Calculated properties

AlN, Mo at the Al position (Mo_Al), charge state +3
functional: r²SCAN
displacement of Mo from the lattice site: 0.06 Å

cubic diamond (C), Mo at a substitutional site (Mo_C), charge q = 0, 2S = 2
functional: r²SCAN
displacement of Mo from the lattice site: 0.00 Å